Calculated properties

Compound; Space group; Case; Theory; Remark; Result; measured
LaNi2S4; I41/a; spins ferromagnetic; HSE06; -; mean atomic volume 19.4 Å3/atom; -
C₄H₇I₂NTe₂; Cc; +3.6% [001] uniaxial strain; r2SCAN+SOC; doubtful; m_e* 1.91 m0; -
Cd3Zn5S4Se4; P3m1; at 6 GPa; PBEsol; -; m_e* 0.13 m0; -
TiSTe; R3̄m; -; rev-vdW-DF2; -; mean atomic volume 23.3 Å3/atom; -
InTi₂Si; P4/mmm; fixed Ti₂InGa cell; PBEsol; -; bulk modulus B 105 GPa; -
LiRu₂Mn; Fm3̄m; -; MACE-MPA-0 (machine-learned potential); "not the ground state; without LO-TO splitting"; highest phonon wavenumber at q = 0 (without LO–TO splitting) 497 cm^-1; -
Fe₅VS₈; Pm; biaxially strained by -2.4% in the (001) plane; CHGNet 0.3.0 (machine-learned potential); -; "energy difference ΔE with respect to the unstrained lattice -1.666 meV per atom; mean in-plane stress σ_∥ (positive = tensile) -1.304 GPa"; -
Pt₂Sn₃Se₁₀; P3̄m1; biaxially strained by +2% in the (0001) plane; r2SCAN+D3(BJ); -; "lattice parameter along the a axis 3.861 Å; c-axis lattice parameter 28.26 Å; D_calc 6.993 g/cm³; average nearest-neighbour interatomic distance 2.651 Å; shortest Sn nearest-neighbour distance 2.720 Å; distance from tin to the furthest atom in its first coordination sphere 2.728 Å"; -
Sn₂Re₂S₇Se; P3m1; -; PBEsol+SOC; -; "density of states N(E) averaged over approximately E_F ± 0.4 eV 0.481 states/eV per atom; maximum local spin moment 0.758 Bohr magnetons; maximum on-site orbital magnetic moment (absolute value) 0.222 Bohr magnetons"; -
CdYbLi; P6̄m2; -3% [112̄0] uniaxial strain; PBEsol; -; mean atomic volume 23.8 Å3/atom; -
LaMg₂Ba; Fm3̄m; -; PBEsol; -; ΔH_f -0.01 eV atom⁻¹; -
Pb₃CdS₃Se; R3m; -; r²SCAN; -; m_e* 0.27 m0; -
RuBaN₃; Pmc2₁; -; AM05; -; density of states N(E) averaged over approximately E_F ± 0.2 eV 0.254 states/eV per atom; -
CrCaO₄; Imma; -; PBEsol; -; ΔH_f -2.40 eV atom⁻¹; CrCaO4 (I41/amd): formation enthalpy -1379 kJ/mol (298.15 K)
Au₇PdCu; P3̄1c; -; EAM (force field); -; mean atomic volume 16.2 Å3/atom; -
AuIn₃O₆; P1̄; at p = 2 GPa; r²SCAN; doubtful: two programs disagree under PBEsol; c-axis lattice parameter 6.946 Å; -